Computed values

According to HSE06 hybrid DFT, the (100) surface of KSnBr3 in Cmcm (4.3 Å film) has an IP of 5.49 eV.
According to r2SCAN meta-GGA, the (010) orthorhombic SrZrSe3 surface in Pnma (3.9 Å thin film) has an IP of 6.39 eV.
At the DFT (PBEsol) level, the (100) orthorhombic Cd3Hg2S5 surface in Imm2 (8.3 Å thin film) shows an IP of 5.79 eV.
According to optB88-vdW, the (110) orthorhombic ZrSnS4 surface in Imma (5.1 Å thin film) has an IP of 5.92 eV.
According to HSE12+SOC, the (001) surface of Ca5Se4Te in I4/m (9.0 Å film) has an IP of 5.24 eV.
At the r2SCAN meta-GGA level, the (100) orthorhombic H2MnOCl2 surface in Pnma (13.3 Å thin film) shows an IP of 5.87 eV.
At the DFT (PBEsol) level, the (10-10) trigonal LuAgTe2 surface in P-3m1 (11.1 Å thin film) shows an IP of 4.90 eV.
At the MS1 level, a 2D form of monoclinic HfZrS2Se2 in P21/m (2-layer-thick film) shows an IP of 6.09 eV.